First-principles data

crystal  system  theory  remark  intrinsic-atomic-orbital (IAO) charge of O (ground state) [e]
amorphous HfO<sub>2</sub> film on amorphous SiO<sub>2</sub>  O atom (bonded to 1 Si at 1.64 Å and 2 Hf at 2.12 to 2.31 Å; 2.6 Å from the defect's centre; 0.2 Å into the amorphous SiO2 from the interface) at interstitial H (charge -1; 0.5 Å into the amorphous SiO2 from the interface) in a stack  hybrid DFT (HSE06)  one small model of the interface; includes a wider rearrangement of the stack  -0.87
amorphous SiO<sub>2</sub> film on a β-Ga<sub>2</sub>O<sub>3</sub>(-201) substrate  O atom (bonded to 1 Si at 1.66 Å and 3 Ga at 2.21 to 2.27 Å; 1.0 Å into the β-Ga2O3 from the interface) in a stack  hybrid DFT (HSE06)  one small model of the interface  -0.82